DFT results

According to DFT-HSE06, the CaNiPN (100) surface (space group P4/nmm, #129) (thickness t = 10.9 Å) has a N(E) within ~0.2 eV of EF of 0.258 states/eV per atom.

According to LDA+SOC, Rb2MgCrH6 (space group P-3m1) has a largest atomic spin magnetic moment of 1.937 Bohr magnetons and a maximum absolute m_orb over all atomic sites of 0.018 Bohr magnetons.

At the DFT-PBEsol level, Sr2Ni4GeSi (space group P-3m1, #164) shows a lowest optical phonon frequency at Γ (imaginary shown as negative) of 45.33 cm-1.

According to HSE06+D3, a sheet of SrBiSe2F (space group P4/nmm) (1 layer) has a cleavage energy Ecl of 0.5 J m-2.

According to DFT-r2SCAN, the neutral gallium self-interstitial in Y2PdGa7 intermetallic (space group P4mm, #99) (30-site supercell) has a N(E) within ~0.4 eV of EF of 0.311 states/eV per atom.

At the DFT (LDA) level, VMoPt4 (space group Pmmm) shows a N(E) within ~0.4 eV of EF of 0.676 states/eV per atom.

At the DFT-r2SCAN level, a substitutional yttrium dopant in Au (space group Im-3m, #229) (sublattice concentration 1/32) shows a lattice constant a of 3.295 angstrom, a mean dopant-site bond length (CN = 8) of 2.931 angstrom and a ΔV/V (per-atom volumes) of 1.566 %.

According to DFT-PBEsol, bromine-site selenium (site 2 of 3) in a sheet of AuAlClBr3 (sublattice concentration 1/18) (remark: doubtful) has a valence band maximum below the vacuum level of 6.4 eV.

At the DFT-PBEsol level, AlInGa2O6 (aluminum indium gallium oxide) (space group P31, #144) shows a cell volume per atom of 14 A^3/atom.

According to r2SCAN+D3(BJ)-ATM, the wolframite-type GaNbO4 (001) surface (thickness t = 12.4 Å) has a calculated bandgap of 3.1 eV.

At the PBEsol+D3(BJ) level, MgZnS2 (space group I-42d) shows a calculated direct band gap of 2.634 eV.

According to DFT-HSE06, a neutral calcium-on-strontium antisite (site 3 of 5) in Sr14CaMg intermetallic (space group P4/mmm, #123) (32-site supercell) has a N(E) within ~0.4 eV of EF of 1.030 states/eV per atom.